| formula | case | method | remark | result |
|---|---|---|---|---|
| OH- and H-passivated Si(100)-2×1 (one of each per dimer, OH lining one side of the row and H the other) | C atom (in C9H24HfN3; bonded to 3 H and N; one of 3 alike) of the adsorbed product of the step O-H* + Hf(NEtMe)4 → O-Hf(NEtMe)3* + HNEtMe, surface coverage 0.85 nm⁻² | PBEsol ΔSCF on r²SCAN+rVV10 geometries | not checked against measurements; the surface is metastable, as it has a lower form; the product may have lower forms | core-level C 1s binding-energy shift relative to C bonded to 3 H and N in gaseous Hf(NEtMe)4, a mean over 4 such atoms -0.32 eV |
| pristine α-Al₂O₃(0001) | C atom (bonded to 2 C and 2 Co) of intact adsorbed dicobalt hexacarbonyl tert-butylacetylene, surface coverage 0.73 nm⁻² | PBEsol ΔSCF on r²SCAN+rVV10 geometries | not checked against measurements; a bond of the surface opens | core-level C 1s binding-energy shift (relative to C bonded to 2 C and 2 Co in gaseous CCTBA) -0.23 eV |
| hydroxylated m-ZrO₂(1̄11) slab with 4.5 bridge-bonded OH per nm² of surface | C atom (in CH3AlCl; bonded to 3 H and Al) of the adsorbed product of the step O-H* + AlMe2Cl → O-AlMeCl* + CH4, surface coverage 0.75 nm⁻² | HSE06 ΔSCF on r²SCAN+rVV10 geometries | not checked against measurements; the product may have lower forms | C 1s core-level shift (CLS) referenced to C coordinated by 3 H and Al in the free AlMe2Cl molecule -1.70 eV |
| hydroxylated (001) surface of anatase TiO₂ with 4.7 terminal OH groups per nm² | C atom (bonded to 3 H and C; C-C 1.48 Å) of intact adsorbed acetylacetone (enol), surface coverage 0.78 nm⁻² | r²SCAN ΔSCF on r²SCAN+rVV10 geometries | not checked against measurements; the real surface's full reconstruction is left out | C 1s binding energy shift relative to C bonded to 3 H and C in gas-phase Hacac (1.49 Å from its heavy neighbor) -0.03 eV; initial-state part of the C 1s shift (relative to C bonded to 3 H and C in gaseous Hacac, 1.49 Å from its heavy neighbour) 0.97 eV; final-state (screening) part of the C 1s shift (relative to C bonded to 3 H and C in gaseous Hacac, 1.49 Å from its heavy neighbour) -1.00 eV |